| formula | case | functional | remark | dopant-induced shift of the electron Schottky barrier [eV] |
|---|---|---|---|---|
| Se in place of Ge at the interface of TiGe2(010) on Ge(001) | 1.24×10¹⁴ per cm² | hybrid DFT (HSE06) | an idealized interface; the same calculation in r2SCAN failed its lab check | 0.02 |
| Se in place of Ge at the interface of NiGe(010) on Ge(001) | 0.78×10¹⁴ per cm² | DFT (r2SCAN) | the Fermi level reaches a band edge; an idealized interface; this method failed its lab check | -0.01 |
| substitutional Sn on the Ge/Si site at the CoSi2(001)/Si0.5Ge0.5(001) interface | at a coverage of 1.62 × 10¹⁴ atoms cm⁻² | DFT (r2SCAN) | an idealized interface; this method failed its lab check | 0.00 |
| Si-site Sn at the interface of TiSi2(010) (C54 structure) with silicon (001) | at a coverage of 1.35 × 10¹⁴ atoms cm⁻² | DFT (r2SCAN) | an idealized interface; this method failed its lab check | -0.02 |
| NiGe(212)/Ge(001) interface with Sn substituted for Ge | at a coverage of 1.55 × 10¹⁴ atoms cm⁻² | DFT (r2SCAN) | the Fermi level reaches a band edge; an idealized interface; this method failed its lab check | -0.02 |
| Pd substituting for Co at the CoSi2(001)/Si0.5Ge0.5(001) interface | at a coverage of 1.62 × 10¹⁴ atoms cm⁻² | DFT (r2SCAN) | an idealized interface; this method failed its lab check | -0.13 |
| oxygen interstitial at the NiGe(212)/Ge(001) interface | at a coverage of 0.78 × 10¹⁴ atoms cm⁻² | DFT (r2SCAN) | another sort of site lies lower; the Fermi level reaches a band edge; an idealized interface; this method failed its lab check | -0.01 |
| P in place of Si at the interface of TiC(111) on 4H-SiC(000-1) | 3.05×10¹⁴ per cm² | DFT (r2SCAN) | a nearly equal site gives another shift; the Fermi level reaches a band edge; an idealized interface; this method failed its lab check on Si and Ge | -0.50 |
| Si-site Al at the interface of TiSi2(010) (C54 structure) with silicon (001) | at a coverage of 1.35 × 10¹⁴ atoms cm⁻² | DFT (r2SCAN) | an idealized interface; this method failed its lab check | 0.06 |
| gold contact on GaAs, Au(001)/GaAs(001), with sulfur on the arsenic site at the interface | at a coverage of 1.56 × 10¹⁴ atoms cm⁻² | hybrid DFT (HSE06) | a coarse k-mesh; a lone dopant may differ; an idealized interface; the same calculation in r2SCAN failed its lab check on Si and Ge | -0.35 |
| Cl interstitial at the Mo(110)/4H-SiC(0001) interface | at a coverage of 1.22 × 10¹⁴ atoms cm⁻² | hybrid DFT (HSE06) | another sort of site lies lower; a coarse k-mesh; an idealized interface; the same calculation in r2SCAN failed its lab check on Si and Ge | -0.40 |
| C49-TiSi2(010)/Si(001) interface with Y substituted for Ti | at a coverage of 1.69 × 10¹⁴ atoms cm⁻² | DFT (r2SCAN) | a lone dopant may differ; an idealized interface; this method failed its lab check | -0.04 |